{"formula": "KNaTa₂O₆", "sg": "Fm3̄m", "xc": "r2SCAN", "calculated E_g [eV]": 2.67}